compound	symmetry	case	theory	remark	result
cubic GaP	-	fluorine atom occupying a phosphorus lattice site (FP)	r2SCAN with HSE06 band edges	-	ZPL energy for electron capture by the +2 charge state 1.42 eV; dFC (electron capture, initial charge state +2) 0.32 eV; average phonon energy for electron capture in charge state +2 20 meV; lower-bound Huang-Rhys factor for capture of an electron by the defect with charge +2 15.8; classical CC-diagram barrier to nonradiative electron trapping by a defect of charge +2 0.96 eV; emission bandwidth at 300 K for electron capture by a center of charge +2 0.31 eV
2H-WS2	P63/mmc	ruthenium in an interstitial position (Ru(i))	HSE06	a lower state may be missing; this method missed its lab check on levels	zero-phonon line energy E_ZPL for capture of a hole by the defect with charge -1 0.96 eV; relaxation energy for hole capture in charge state -1 0.11 eV; ⟨ħω⟩ (h⁺ capture, initial q = -1) 43 meV; lower limit on the Huang–Rhys factor for hole capture by a center of charge -1 2.6; classical hole capture barrier (q = -1) 1.63 eV; luminescence peak if a centre of charge -1 captures a hole radiatively 0.85 eV
2H-MoSe2	P63/mmc	chlorine atom occupying a selenium lattice site (ClSe)	r2SCAN+rVV10 with HSE06 band edges	not converged with the cell's size; this method missed its lab check on levels	zero-phonon line energy E_ZPL for capture of a hole by the defect with charge 0 1.05 eV; relaxation energy for hole capture in charge state 0 0.11 eV; ⟨ħω⟩ (h⁺ capture, initial q = 0) 28 meV; lower limit on the Huang–Rhys factor for hole capture by a center of charge 0 4.0; classical hole capture barrier (q = 0) 1.99 eV; spectral width of the emission at T = 300 K (h⁺ capture, initial q = 0) 0.19 eV
zinc-blende ZnSe	-	phosphorus atom occupying a zinc lattice site (PZn)	HSE06	-	zero-phonon line energy E_ZPL for capture of a hole by the defect with charge 0 1.54 eV; relaxation energy for hole capture in charge state 0 0.90 eV; ⟨ħω⟩ (h⁺ capture, initial q = 0) 12 meV; lower limit on the Huang–Rhys factor for hole capture by a center of charge 0 74.5; classical hole capture barrier (q = 0) 0.11 eV; luminescence peak if a centre of charge 0 captures a hole radiatively 0.64 eV
MgO	Fm-3m	K on Mg's site	r2SCAN with HSE06 band edges + a polaron self-interaction correction	this method missed its lab check on levels	ZPL energy for electron capture by the 0 charge state 5.11 eV; dFC (electron capture, initial charge state 0) 1.11 eV; average phonon energy for electron capture in charge state 0 68 meV; lower-bound Huang-Rhys factor for capture of an electron by the defect with charge 0 16.4; classical CC-diagram barrier to nonradiative electron trapping by a defect of charge 0 3.63 eV; emission bandwidth at 300 K for electron capture by a center of charge 0 0.69 eV
rhombohedral GeTe	-	manganese in an interstitial position (Mn(i))	HSE06	a lower state may be missing; this method missed its lab check on levels	zero-phonon line energy E_ZPL for capture of a hole by the defect with charge +1 0.48 eV; relaxation energy for hole capture in charge state +1 0.13 eV; ⟨ħω⟩ (h⁺ capture, initial q = +1) 15 meV; lower limit on the Huang–Rhys factor for hole capture by a center of charge +1 9.0; classical hole capture barrier (q = +1) 0.22 eV; luminescence peak if a centre of charge +1 captures a hole radiatively 0.34 eV
Si2ON2	Cmc21	Ir on Si's site	DD-RSH-CAM	-	zero-phonon line energy E_ZPL for capture of a hole by the defect with charge -1 4.16 eV; relaxation energy for hole capture in charge state -1 1.07 eV; ⟨ħω⟩ (h⁺ capture, initial q = -1) 83 meV; classical hole capture barrier (q = -1) 2.22 eV; luminescence peak if a centre of charge -1 captures a hole radiatively 3.08 eV; spectral width of the emission at T = 300 K (h⁺ capture, initial q = -1) 0.73 eV
O2 Zr1	P42/nmc	magnesium in an interstitial position (Mg(i))	HSE06	a lower state may be missing; this method missed its lab check on levels	zero-phonon line energy E_ZPL for capture of a hole by the defect with charge +1 5.26 eV; relaxation energy for hole capture in charge state +1 1.01 eV; ⟨ħω⟩ (h⁺ capture, initial q = +1) 69 meV; lower limit on the Huang–Rhys factor for hole capture by a center of charge +1 14.7; classical hole capture barrier (q = +1) 4.45 eV; luminescence peak if a centre of charge +1 captures a hole radiatively 4.25 eV
4H-SiC	-	manganese in an interstitial position (Mn(i))	HSE06	a lower state may be missing; a charge may not be stable; this method missed its lab check on levels	zero-phonon line energy E_ZPL for capture of a hole by the defect with charge -1 2.74 eV; relaxation energy for hole capture in charge state -1 0.37 eV; ⟨ħω⟩ (h⁺ capture, initial q = -1) 87 meV; lower limit on the Huang–Rhys factor for hole capture by a center of charge -1 4.3; classical hole capture barrier (q = -1) 3.80 eV; luminescence peak if a centre of charge -1 captures a hole radiatively 2.37 eV
wurtzite CdSe	P63mc	Ru on Cd's site	HSE06	a charge may not be stable	ZPL energy for electron capture by the +2 charge state 1.15 eV; dFC (electron capture, initial charge state +2) 0.36 eV; average phonon energy for electron capture in charge state +2 20 meV; lower-bound Huang-Rhys factor for capture of an electron by the defect with charge +2 18.2; classical CC-diagram barrier to nonradiative electron trapping by a defect of charge +2 0.43 eV; luminescence peak if a centre of charge +2 captures an electron radiatively 0.79 eV
GaAl7N8	Cm	Hf on Ga's site, an ordered alloy	r2SCAN with HSE06 band edges + a polaron self-interaction correction	this method missed its lab check on levels	zero-phonon line energy E_ZPL for capture of a hole by the defect with charge 0 4.58 eV; relaxation energy for hole capture in charge state 0 0.72 eV; ⟨ħω⟩ (h⁺ capture, initial q = 0) 80 meV; lower limit on the Huang–Rhys factor for hole capture by a center of charge 0 9.0; classical hole capture barrier (q = 0) 5.16 eV; spectral width of the emission at T = 300 K (h⁺ capture, initial q = 0) 0.59 eV
α-Al2O3	R-3c	selenium atom occupying an oxygen lattice site (SeO)	r2SCAN with HSE06 band edges	-	ZPL energy for electron capture by the +1 charge state 5.57 eV; dFC (electron capture, initial charge state +1) 1.15 eV; average phonon energy for electron capture in charge state +1 80 meV; lower-bound Huang-Rhys factor for capture of an electron by the defect with charge +1 14.3; classical CC-diagram barrier to nonradiative electron trapping by a defect of charge +1 4.25 eV; emission bandwidth at 300 K for electron capture by a center of charge +1 0.75 eV
Al1 Sb1	F-43m	chromium atom occupying an aluminum lattice site (CrAl)	DD-RSH-CAM	may be too deep; this method missed its lab check on levels	ZPL energy for electron capture by the 0 charge state 1.37 eV; dFC (electron capture, initial charge state 0) 0.15 eV; average phonon energy for electron capture in charge state 0 28 meV; lower-bound Huang-Rhys factor for capture of an electron by the defect with charge 0 5.6; classical CC-diagram barrier to nonradiative electron trapping by a defect of charge 0 2.40 eV; luminescence peak if a centre of charge 0 captures an electron radiatively 1.22 eV
Si2CN4	Aea2	Gd on Si's site	r2SCAN with HSE06 band edges + a polaron self-interaction correction	this method missed its lab check on levels	ZPL energy for electron capture by the 0 charge state 4.27 eV; dFC (electron capture, initial charge state 0) 0.72 eV; average phonon energy for electron capture in charge state 0 83 meV; lower-bound Huang-Rhys factor for capture of an electron by the defect with charge 0 8.7; classical CC-diagram barrier to nonradiative electron trapping by a defect of charge 0 4.39 eV; emission bandwidth at 300 K for electron capture by a center of charge 0 0.60 eV
C-type Sc2O3	-	boron atom occupying a scandium lattice site (BSc), on the 24d site with 6 O neighbours at a mean 2.12 Å	DD-RSH-CAM	a charge may not be stable	ZPL energy for electron capture by the +1 charge state 5.16 eV; dFC (electron capture, initial charge state +1) 1.35 eV; average phonon energy for electron capture in charge state +1 62 meV; lower-bound Huang-Rhys factor for capture of an electron by the defect with charge +1 21.9; classical CC-diagram barrier to nonradiative electron trapping by a defect of charge +1 2.68 eV; luminescence peak if a centre of charge +1 captures an electron radiatively 3.81 eV
2H-MoS2	P63/mmc	silicon atom occupying a molybdenum lattice site (SiMo)	HSE06	-	zero-phonon line energy E_ZPL for capture of a hole by the defect with charge -2 0.79 eV; relaxation energy for hole capture in charge state -2 0.06 eV; luminescence peak if a centre of charge -2 captures a hole radiatively 0.73 eV; spectral width of the emission at T = 300 K (h⁺ capture, initial q = -2) 0.13 eV
cubic SrTiO3	-	tantalum atom occupying a strontium lattice site (TaSr)	DD-RSH-CAM	-	zero-phonon line energy E_ZPL for capture of a hole by the defect with charge +2 3.80 eV; relaxation energy for hole capture in charge state +2 1.12 eV; ⟨ħω⟩ (h⁺ capture, initial q = +2) 103 meV; classical hole capture barrier (q = +2) 1.62 eV; luminescence peak if a centre of charge +2 captures a hole radiatively 2.68 eV; spectral width of the emission at T = 300 K (h⁺ capture, initial q = +2) 0.81 eV
ferroelectric LiTaO3	-	zinc in an interstitial position (Zn(i))	DD-RSH-CAM	a lower state may be missing; the guest may have taken a host atom's site; this method missed its lab check on levels	zero-phonon line energy E_ZPL for capture of a hole by the defect with charge +1 5.92 eV; relaxation energy for hole capture in charge state +1 0.88 eV; ⟨ħω⟩ (h⁺ capture, initial q = +1) 95 meV; lower limit on the Huang–Rhys factor for hole capture by a center of charge +1 9.2; classical hole capture barrier (q = +1) 7.20 eV; luminescence peak if a centre of charge +1 captures a hole radiatively 5.04 eV
gamma-InSe	R3m	nitrogen atom occupying a selenium lattice site (NSe), on the 3a site with 3 In neighbours at a mean 2.65 Å	DD-RSH-CAM	this method missed its lab check on levels	ZPL energy for electron capture by the 0 charge state 0.90 eV; dFC (electron capture, initial charge state 0) 0.29 eV; average phonon energy for electron capture in charge state 0 22 meV; lower-bound Huang-Rhys factor for capture of an electron by the defect with charge 0 13.5; classical CC-diagram barrier to nonradiative electron trapping by a defect of charge 0 0.31 eV; luminescence peak if a centre of charge 0 captures an electron radiatively 0.61 eV
zinc-blende BP	F-43m	W on B's site	r2SCAN with HSE06 band edges	-	ZPL energy for electron capture by the +1 charge state 1.07 eV; dFC (electron capture, initial charge state +1) 0.09 eV; average phonon energy for electron capture in charge state +1 67 meV; lower-bound Huang-Rhys factor for capture of an electron by the defect with charge +1 1.3; classical CC-diagram barrier to nonradiative electron trapping by a defect of charge +1 2.79 eV; emission bandwidth at 300 K for electron capture by a center of charge +1 0.19 eV
beta-Si3N4	-	selenium atom occupying a nitrogen lattice site (SeN), on the 2c site with 3 Si neighbours at a mean 1.73 Å	r2SCAN with HSE06 band edges	this method missed its lab check on levels	zero-phonon line energy E_ZPL for capture of a hole by the defect with charge -1 3.70 eV; relaxation energy for hole capture in charge state -1 1.12 eV; ⟨ħω⟩ (h⁺ capture, initial q = -1) 72 meV; lower limit on the Huang–Rhys factor for hole capture by a center of charge -1 15.5; classical hole capture barrier (q = -1) 1.48 eV; spectral width of the emission at T = 300 K (h⁺ capture, initial q = -1) 0.71 eV
zinc-blende AlP	F-43m	Ti on Al's site	DD-RSH-CAM	this method missed its lab check on levels	ZPL energy for electron capture by the +1 charge state 1.60 eV; dFC (electron capture, initial charge state +1) 0.24 eV; average phonon energy for electron capture in charge state +1 49 meV; lower-bound Huang-Rhys factor for capture of an electron by the defect with charge +1 5.0; classical CC-diagram barrier to nonradiative electron trapping by a defect of charge +1 1.89 eV; luminescence peak if a centre of charge +1 captures an electron radiatively 1.36 eV
wurtzite BeO	P63mc	Mo on Be's site	HSE06	-	zero-phonon line energy E_ZPL for capture of a hole by the defect with charge 0 5.27 eV; relaxation energy for hole capture in charge state 0 1.11 eV; ⟨ħω⟩ (h⁺ capture, initial q = 0) 105 meV; lower limit on the Huang–Rhys factor for hole capture by a center of charge 0 10.5; classical hole capture barrier (q = 0) 3.93 eV; luminescence peak if a centre of charge 0 captures a hole radiatively 4.17 eV
ordered In0.125Al0.875N	Cm	gadolinium atom occupying an indium lattice site (GdIn), an ordered alloy	DD-RSH-CAM	-	ZPL energy for electron capture by the +1 charge state 4.27 eV; dFC (electron capture, initial charge state +1) 0.81 eV; average phonon energy for electron capture in charge state +1 69 meV; lower-bound Huang-Rhys factor for capture of an electron by the defect with charge +1 11.6; classical CC-diagram barrier to nonradiative electron trapping by a defect of charge +1 3.71 eV; luminescence peak if a centre of charge +1 captures an electron radiatively 3.46 eV
cristobalite-like GeSe2	I-42d	tin atom occupying a germanium lattice site (SnGe)	r2SCAN+rVV10 with HSE06 band edges	-	zero-phonon line energy E_ZPL for capture of a hole by the defect with charge -2 1.82 eV; relaxation energy for hole capture in charge state -2 0.57 eV; ⟨ħω⟩ (h⁺ capture, initial q = -2) 15 meV; lower limit on the Huang–Rhys factor for hole capture by a center of charge -2 39.0; classical hole capture barrier (q = -2) 0.69 eV; spectral width of the emission at T = 300 K (h⁺ capture, initial q = -2) 0.41 eV
ordered Hf0.5Zr0.5O2	Cmmm	titanium atom occupying a zirconium lattice site (TiZr)	r2SCAN with HSE06 band edges	this method missed its lab check on levels	zero-phonon line energy E_ZPL for capture of a hole by the defect with charge -1 3.85 eV; relaxation energy for hole capture in charge state -1 0.96 eV; ⟨ħω⟩ (h⁺ capture, initial q = -1) 76 meV; lower limit on the Huang–Rhys factor for hole capture by a center of charge -1 12.7; classical hole capture barrier (q = -1) 2.18 eV; spectral width of the emission at T = 300 K (h⁺ capture, initial q = -1) 0.67 eV
ceria (CeO2)	Fm-3m	silicon in an interstitial position (Si(i))	DD-RSH-CAM	a lower state may be missing; this method missed its lab check on levels	zero-phonon line energy E_ZPL for capture of a hole by the defect with charge +3 3.30 eV; relaxation energy for hole capture in charge state +3 1.12 eV; ⟨ħω⟩ (h⁺ capture, initial q = +3) 67 meV; lower limit on the Huang–Rhys factor for hole capture by a center of charge +3 16.6; classical hole capture barrier (q = +3) 1.06 eV; luminescence peak if a centre of charge +3 captures a hole radiatively 2.18 eV
ordered Sc0.125Al0.875N	Cm	tantalum atom occupying a scandium lattice site (TaSc), an ordered alloy	HSE06	-	zero-phonon line energy E_ZPL for capture of a hole by the defect with charge +1 3.66 eV; relaxation energy for hole capture in charge state +1 0.84 eV; ⟨ħω⟩ (h⁺ capture, initial q = +1) 86 meV; lower limit on the Huang–Rhys factor for hole capture by a center of charge +1 9.8; classical hole capture barrier (q = +1) 2.35 eV; luminescence peak if a centre of charge +1 captures a hole radiatively 2.82 eV
wurtzite ZnO	-	ruthenium in an interstitial position (Ru(i))	r2SCAN with HSE06 band edges	a lower state may be missing; an unsure finite-size correction	ZPL energy for electron capture by the +3 charge state 1.49 eV; dFC (electron capture, initial charge state +3) 0.70 eV; average phonon energy for electron capture in charge state +3 54 meV; lower-bound Huang-Rhys factor for capture of an electron by the defect with charge +3 12.9; classical CC-diagram barrier to nonradiative electron trapping by a defect of charge +3 0.23 eV; emission bandwidth at 300 K for electron capture by a center of charge +3 0.52 eV
anatase (TiO2)	-	chlorine atom occupying an oxygen lattice site (ClO)	DD-RSH-CAM	this method missed its lab check on levels	zero-phonon line energy E_ZPL for capture of a hole by the defect with charge 0 4.36 eV; relaxation energy for hole capture in charge state 0 0.94 eV; ⟨ħω⟩ (h⁺ capture, initial q = 0) 92 meV; lower limit on the Huang–Rhys factor for hole capture by a center of charge 0 10.2; classical hole capture barrier (q = 0) 3.11 eV; luminescence peak if a centre of charge 0 captures a hole radiatively 3.42 eV
monoclinic Ga2O3	-	nickel atom occupying a gallium lattice site (NiGa), on the 4i site with 6 O neighbours at a mean 2.00 Å	r2SCAN with HSE06 band edges	this method missed its lab check on levels	zero-phonon line energy E_ZPL for capture of a hole by the defect with charge -1 2.27 eV; relaxation energy for hole capture in charge state -1 0.86 eV; ⟨ħω⟩ (h⁺ capture, initial q = -1) 64 meV; lower limit on the Huang–Rhys factor for hole capture by a center of charge -1 13.4; classical hole capture barrier (q = -1) 0.58 eV; spectral width of the emission at T = 300 K (h⁺ capture, initial q = -1) 0.60 eV
CuAu-I Ga0.5Al0.5As	-	copper atom occupying a gallium lattice site (CuGa), an ordered alloy	DD-RSH-CAM	may be too deep; this method missed its lab check on levels	zero-phonon line energy E_ZPL for capture of a hole by the defect with charge -2 1.10 eV; relaxation energy for hole capture in charge state -2 0.16 eV; ⟨ħω⟩ (h⁺ capture, initial q = -2) 28 meV; lower limit on the Huang–Rhys factor for hole capture by a center of charge -2 5.4; classical hole capture barrier (q = -2) 1.45 eV; luminescence peak if a centre of charge -2 captures a hole radiatively 0.95 eV